Computed values

[r2SCAN meta-GGA] tetragonal Au5MgSr [I-4m2], (100) surface plane, 7.1 Å film: mean distance to the closest neighbouring atom = 2.801 Å, geometric slab thickness excluding atomic radii = 5.971 Å, shortest interatomic distance = 2.690 Å
[r2SCAN meta-GGA] orthorhombic Ga2LaZn5 [Immm], (010) surface plane, 14.1 Å film: mean distance to the closest neighbouring atom = 2.601 Å, geometric slab thickness excluding atomic radii = 13.00 Å, shortest interatomic distance = 2.456 Å
[r2SCAN meta-GGA] YCuBi2 [P4/nmm], (100) surface, 9.0 Å film: mean distance to the closest neighbouring atom = 2.827 Å, geometric slab thickness excluding atomic radii = 7.582 Å, shortest interatomic distance = 2.643 Å
[r2SCAN meta-GGA] LaCrOSe2 [C2/m], (010) surface, 3.9 Å film: mean distance to the closest neighbouring atom = 2.202 Å, geometric slab thickness excluding atomic radii = 3.667 Å, shortest interatomic distance = 1.897 Å
[HSE06 hybrid DFT] MgCd4SeTe4 [Cm], (010) surface, 6.8 Å film: mean distance to the closest neighbouring atom = 2.712 Å, geometric slab thickness excluding atomic radii = 5.006 Å, shortest interatomic distance = 2.593 Å
[r2SCAN meta-GGA] rhombohedral In3Te [R-3m], (11-20) surface plane, 4.1 Å film: mean distance to the closest neighbouring atom = 2.940 Å, geometric slab thickness excluding atomic radii = 2.790 Å, shortest interatomic distance = 2.932 Å
[DFT (PBEsol)] FeScZr2, thin (001)-oriented layer, about 8 Å thick (on the ordered crystal's own axes), with Co for the outermost Fe: mean distance to the closest neighbouring atom = 2.467 Å, vertical distance between the top and bottom atoms = 7.238 Å, nearest-neighbor distance between a substituted site and the rest of the film = 2.453 Å
[r2SCAN meta-GGA] rhombohedral Ba2CuPPd6 [R-3m], (10-10) surface plane, 7.8 Å film: mean distance to the closest neighbouring atom = 2.514 Å, geometric slab thickness excluding atomic radii = 7.077 Å, shortest interatomic distance = 2.228 Å
[r2SCAN meta-GGA] trigonal Bi2SY3 [P-3m1], (11-20) surface plane, 8.4 Å film: mean distance to the closest neighbouring atom = 2.896 Å, geometric slab thickness excluding atomic radii = 7.177 Å, shortest interatomic distance = 2.710 Å
[r2SCAN meta-GGA] orthorhombic PtSiY2 [Amm2], (010) surface plane, 9.9 Å film: mean distance to the closest neighbouring atom = 2.732 Å, geometric slab thickness excluding atomic radii = 8.191 Å, shortest interatomic distance = 2.379 Å
[r2SCAN meta-GGA] tetragonal gallium antimonide [P4_2/mnm], (001) surface plane, 4.3 Å film: mean distance to the closest neighbouring atom = 2.588 Å, geometric slab thickness excluding atomic radii = 2.745 Å, shortest interatomic distance = 2.588 Å
[r2SCAN meta-GGA] tetragonal CaSr2 [I4/mmm], (110) surface plane, 8.7 Å film: mean distance to the closest neighbouring atom = 4.008 Å, geometric slab thickness excluding atomic radii = 6.048 Å, shortest interatomic distance = 3.930 Å